First-principles data

SiBr2 adsorbed on Mo(111) by detailed balance with unit sticking on optB88-vdW//rev-vdW-DF2 (remark: the same calculation in rev-vdW-DF2 missed its lab check on binding energies) → log10 of the desorption rate constant in s⁻¹ (200 °C) -21.7, log10 of the desorption rate constant in s⁻¹ (300 °C) -15.0, log10 of the desorption rate constant in s⁻¹ (400 °C) -10.4
amorphous indium-zinc oxide (1:3 In:Zn), Zn atom (bonded to 3 O and 1 H; to 4 O without the defect; 1.70 Å from the defect) at an O vacancy holding two H (charge +2; as one H on metal and a hydroxyl; the missing O was bonded to 1 In and 3 Zn; nearest metals Zn at 1.9 Å, Zn at 1.9 Å, In at 2.4 Å, Zn at 2.5 Å and Zn at 3.0 Å) by r²SCAN (remark: such values missed their lab check; a learned potential made the glass) → quadrupole coupling C_Q of ⁶⁷Zn -12.1 MHz, field-gradient asymmetry η 0.72